First-principles data

According to DFT (r2SCAN), the (101) surface of HfTi4N4 (I4/m) (ending in Ti over N and Ti) has a vacuum work function of 3.3 eV.
At the DFT (r2SCAN) level, a (110) slab of NdP₅ (P2₁/m) (half a layer of P termination above P and P) shows a vacuum work function of 4.9 eV.
According to DFT (r2SCAN), a (111̄) slab of Mn₇BiO₁₂ (Cm) (2 O termination above Mn₄O₂) has a vacuum work function of 5.4 eV.
According to DFT (r2SCAN), the (10-10) surface of Ta10Ga6C (P-31m) (ending in 2 Ga over 2 Ta) has a vacuum work function of 4.8 eV.
At the r²SCAN+rVV10 level, the (001) surface of NbSe3 (P21/m) (ending in half a plane of Se over Nb, Se, Se, Se, 2 Se, Nb, Nb, 2 Se, Se, Se, Se, Se, Nb, Nb, 2 Se and Se) shows a vacuum work function of 5.7 eV.
At the DFT (r2SCAN) level, a (001) slab of Pt₃Co₂ (I4/mmm) (Pt termination above Co) shows a vacuum work function of 5.2 eV.
According to DFT (r2SCAN), a (100) slab of Mg₂Sr₆N (Fm3̄m) (Sr termination above 2 Mg) has a vacuum work function of 2.6 eV.
At the DFT (r2SCAN) level, a (110) slab of Ga₂InMg₂ (P4/mbm) (Ga termination above Mg₂Ga₂) shows a vacuum work function of 4.3 eV.
According to DFT (r2SCAN), a (011̄2) slab of CuGeAsSe (R3m) (CuGe termination above AsSe) has a vacuum work function of 5.0 eV.
At the DFT (r2SCAN) level, a (001) slab of Ga₄Pd₃IrLa₂ (P4̄m2) (Ga termination above IrPd) shows a vacuum work function of 4.6 eV.
According to DFT (r2SCAN), a (101̄0) slab of V₆SrO₁₁ (P6₃/mmc) (Sr (out of SrVO₄) termination above O) has a vacuum work function of 3.5 eV.
According to DFT (r2SCAN), a (110) slab of In₇Pd₃ (Im3̄m) (In termination above Pd) has a vacuum work function of 4.0 eV.